Calculated properties

crystal, case, functional, remark, result
reaction AlH3(N(CH3)3)* → AlH2(N(CH3)3)* + H* on Ru(0001) precovered with 2.5 acac per nm², "1.59 nm² cell, acac: acetylacetonate", harmonic transition-state theory on rev-vdW-DF2, "this method missed its lab check on clean surfaces' barriers; may be too fast, as any rise to the separated fragments isn't counted", "log10(k_1/s⁻¹), forward step, T = 200 °C 10.8; log10(k_1/s⁻¹), forward step, T = 300 °C 11.3; log10(k_1/s⁻¹), forward step, T = 400 °C 11.7; decadic logarithm of the reactive sticking coefficient at 300 °C in the absence of blocking by the layer 0.0"
the reaction CHCHCC* → C2H2* + C2* on Al-terminated Ni2Al3(10-11), -, rev-vdW-DF2, -, "d(C–C) at the saddle point for the bond being cleaved 2.15 Å; transition-state imaginary-mode wavenumber with immobile slab atoms, sign dropped 371 1/cm; q_Bader(ads) at the TS -3.75 e; ZPE correction to the forward barrier -0.06 eV"